First-principles data

SrNi2Zn3 [Cmcm]; SevenNet-l3i5 (machine-learned potential); modulus of rigidity (Hill average) 24.45 GPa; isotropic Young's modulus in the Voigt–Reuss–Hill (VRH) scheme 66.26 GPa; isotropic Poisson ratio (VRH) 0.355; vL (polycrystal) 4.134 km/s; speed of sound (shear waves, polycrystal) 1.960 km/s; elastic-constant Debye temperature TD 253.2 K
trigonal Sn₃S₄Se₂ [P3m1]; LDA; modulus of rigidity (Hill average) 22.25 GPa; isotropic Young's modulus in the Voigt–Reuss–Hill (VRH) scheme 55.86 GPa; elastic constant C11 124.6 GPa; elastic constant C12 35.94 GPa
tetragonal VMo₄Ir₅ [P4/mmm]; PET-OMAD-S (machine-learned potential); modulus of rigidity (Hill average) 158.0 GPa; isotropic Young's modulus in the Voigt–Reuss–Hill (VRH) scheme 403.6 GPa; elastic constant C11 578.5 GPa; elastic constant C12 104.0 GPa; elastic constant C13 218.3 GPa; elastic constant C33 475.8 GPa
hexagonal BaW₃Se₃ [P6₃/m]; PET-MAD-S 1.6 (machine-learned potential); modulus of rigidity (Hill average) 29.55 GPa; isotropic Young's modulus in the Voigt–Reuss–Hill (VRH) scheme 74.95 GPa; elastic constant C11 70.66 GPa; elastic constant C12 34.43 GPa; elastic constant C13 31.97 GPa; elastic constant C33 181.8 GPa
Ti7Cr6 [R-3m]; PET-OMat-S (machine-learned potential); modulus of rigidity (Hill average) 33.08 GPa; isotropic Young's modulus in the Voigt–Reuss–Hill (VRH) scheme 92.32 GPa; elastic constant C11 208.8 GPa; elastic constant C12 143.4 GPa; elastic constant C13 107.7 GPa; elastic constant C33 196.8 GPa
monoclinic ordered Bi₂Te₀.₅Se₁.₅S [Cm]; PET-MAD-S 1.6+D3(BJ) (machine-learned potential); modulus of rigidity (Hill average) 21.12 GPa; isotropic Young's modulus in the Voigt–Reuss–Hill (VRH) scheme 52.85 GPa; max. Γ phonon freq. (computed cell) 206.5 cm-1; ΔH_mix relative to Bi₂Te₂S (C2/m) and Bi₂Se₂S (C2/m) 0.922 meV atom⁻¹; isotropic Poisson ratio (VRH) 0.251
Y6Rh2AlIn5Ge4 [Amm2]; PET-OMAD-S (machine-learned potential); modulus of rigidity (Hill average) 49.23 GPa; isotropic Young's modulus in the Voigt–Reuss–Hill (VRH) scheme 123.4 GPa; max. Γ phonon freq. (computed cell) 264.9 cm-1; ΔH_mix relative to Y₃RhAl₃Ge₂ (P-62m) and Y₃RhIn₃Ge₂ (P-62m) 1.208 meV atom⁻¹; isotropic Poisson ratio (VRH) 0.254; vL (polycrystal) 4.565 km/s
In7GaS8 [Cm]; PET-OMat-S+D3(BJ) (machine-learned potential); modulus of rigidity (Hill average) 17.25 GPa; isotropic Young's modulus in the Voigt–Reuss–Hill (VRH) scheme 43.40 GPa; max. Γ phonon freq. (computed cell) 322.8 cm-1; ΔH_mix relative to GaS (P63/mmc) and InS (P63/mmc) 9.630 meV atom⁻¹; isotropic Poisson ratio (VRH) 0.259
monoclinic ordered In₀.₆Al₀.₄P₀.₆Sb₀.₄ [Cm]; GGA-PBEsol; modulus of rigidity (Hill average) 30.52 GPa; isotropic Young's modulus in the Voigt–Reuss–Hill (VRH) scheme 78.41 GPa; isotropic Poisson ratio (VRH) 0.284; empirically estimated Vickers hardness 4.609 GPa; vL (polycrystal) 4.684 km/s
tetragonal MnCoCdSi [P4mm]; MACE-MPA-0 (machine-learned potential); modulus of rigidity (Hill average) 61.06 GPa; isotropic Young's modulus in the Voigt–Reuss–Hill (VRH) scheme 154.8 GPa; elastic constant C11 180.4 GPa; elastic constant C12 66.28 GPa; elastic constant C13 81.38 GPa; elastic constant C33 180.0 GPa
orthorhombic CuGaSeTe [I2₁2₁2₁]; HSE; modulus of rigidity (Hill average) 28.74 GPa; isotropic Young's modulus in the Voigt–Reuss–Hill (VRH) scheme 73.88 GPa; isotropic Poisson ratio (VRH) 0.285; vL (polycrystal) 4.105 km/s; speed of sound (shear waves, polycrystal) 2.250 km/s; elastic-constant Debye temperature TD 255.9 K
tetragonal Nb₅Mo₄Cu [P4/mmm]; MACE-MPA-0 (machine-learned potential); modulus of rigidity (Hill average) 65.49 GPa; isotropic Young's modulus in the Voigt–Reuss–Hill (VRH) scheme 178.8 GPa; elastic constant C11 392.8 GPa; elastic constant C12 137.7 GPa; elastic constant C13 142.5 GPa; elastic constant C33 363.8 GPa
Ta8Cd2C4AsP [Imm2]; PET-MAD-S 1.6 (machine-learned potential); modulus of rigidity (Hill average) 87.59 GPa; isotropic Young's modulus in the Voigt–Reuss–Hill (VRH) scheme 222.0 GPa; max. Γ phonon freq. (computed cell) 618.0 cm-1; ΔH_mix relative to Ta₄CdC₂As (P-6m2) and Ta₄CdC₂P (P-6m2) 1.381 meV atom⁻¹; isotropic Poisson ratio (VRH) 0.267; vL (polycrystal) 4.632 km/s
orthorhombic Fe₅Co₆Ge [Immm]; PET-OMat-S (machine-learned potential); modulus of rigidity (Hill average) 75.02 GPa; isotropic Young's modulus in the Voigt–Reuss–Hill (VRH) scheme 196.5 GPa; max. Γ phonon freq. (computed cell) 278.1 cm-1; isotropic Poisson ratio (VRH) 0.310; vL (polycrystal) 5.687 km/s; speed of sound (shear waves, polycrystal) 2.986 km/s
trigonal BaFeTeO₆ [P312]; MACE-MPA-0 (machine-learned potential); modulus of rigidity (Hill average) 33.94 GPa; isotropic Young's modulus in the Voigt–Reuss–Hill (VRH) scheme 86.72 GPa; elastic constant C11 134.9 GPa; elastic constant C12 50.47 GPa; elastic constant C13 28.71 GPa; elastic constant C33 107.7 GPa
Sn4SSe7 [Cm]; PET-OMat-S+D3(BJ) (machine-learned potential); modulus of rigidity (Hill average) 17.90 GPa; isotropic Young's modulus in the Voigt–Reuss–Hill (VRH) scheme 46.03 GPa; isotropic Poisson ratio (VRH) 0.286
monoclinic Y₂Sc₂GeBiTe₂ [P2/m]; PET-MAD-S 1.6 (machine-learned potential); modulus of rigidity (Hill average) 37.77 GPa; isotropic Young's modulus in the Voigt–Reuss–Hill (VRH) scheme 92.96 GPa; max. Γ phonon freq. (computed cell) 214.8 cm-1; ΔH_mix relative to Sc₄GeBiTe₂ (P2/m) and Y₄GeBiTe₂ (P2/m) 39.86 meV atom⁻¹; isotropic Poisson ratio (VRH) 0.231; vL (polycrystal) 4.202 km/s
cubic ordered RuPdSb₀.₇₅As₀.₂₅ [P-43m]; PET-OMAD-S (machine-learned potential); modulus of rigidity (Hill average) 54.09 GPa; isotropic Young's modulus in the Voigt–Reuss–Hill (VRH) scheme 146.4 GPa; max. Γ phonon freq. (computed cell) 253.2 cm-1; ΔH_mix relative to RuPdSb (F-43m) and RuPdAs (F-43m) 3.988 meV atom⁻¹; isotropic Poisson ratio (VRH) 0.353; vL (polycrystal) 4.875 km/s
InLaGa [P-62m]; PET-OMAD-S (machine-learned potential); modulus of rigidity (Hill average) 24.77 GPa; isotropic Young's modulus in the Voigt–Reuss–Hill (VRH) scheme 65.41 GPa; elastic constant C11 85.84 GPa; elastic constant C12 47.31 GPa; elastic constant C13 46.82 GPa; elastic constant C33 92.88 GPa
orthorhombic Fe₃Co₃Pt₂ [Fmmm]; EAM (force field); modulus of rigidity (Hill average) 44.32 GPa; isotropic Young's modulus in the Voigt–Reuss–Hill (VRH) scheme 122.8 GPa; isotropic Poisson ratio (VRH) 0.385; vL (polycrystal) 4.296 km/s; speed of sound (shear waves, polycrystal) 1.857 km/s; elastic-constant Debye temperature TD 273.8 K
cubic ordered NaCdAs₀.₂₅P₀.₇₅ [P-43m]; GGA-PBEsol; modulus of rigidity (Hill average) 28.56 GPa; isotropic Young's modulus in the Voigt–Reuss–Hill (VRH) scheme 71.77 GPa; max. Γ phonon freq. (computed cell) 273.1 cm-1; ΔH_mix relative to NaCdAs (F-43m) and NaCdP (F-43m) 2.469 meV atom⁻¹; isotropic Poisson ratio (VRH) 0.256; vL (polycrystal) 4.380 km/s
monoclinic ordered InGaS₁.₅Se₁.₅ [C2]; PET-OMAD-S (machine-learned potential); modulus of rigidity (Hill average) 19.67 GPa; isotropic Young's modulus in the Voigt–Reuss–Hill (VRH) scheme 54.11 GPa; isotropic Poisson ratio (VRH) 0.376; vL (polycrystal) 4.283 km/s; speed of sound (shear waves, polycrystal) 1.911 km/s; elastic-constant Debye temperature TD 230.3 K
trigonal Al₂B₂P₃As [P3m1]; PET-MAD-S 1.6 (machine-learned potential); modulus of rigidity (Hill average) 67.67 GPa; isotropic Young's modulus in the Voigt–Reuss–Hill (VRH) scheme 166.3 GPa; elastic constant C11 181.4 GPa; elastic constant C12 45.24 GPa; elastic constant C13 49.07 GPa; elastic constant C33 289.6 GPa
delafossite CuScO2 [R-3m]; GGA-PBEsol; modulus of rigidity (Hill average) 47.19 GPa; isotropic Young's modulus in the Voigt–Reuss–Hill (VRH) scheme 128.1 GPa; elastic constant C11 218.4 GPa; elastic constant C12 72.17 GPa; elastic constant C13 109.0 GPa; elastic constant C33 393.2 GPa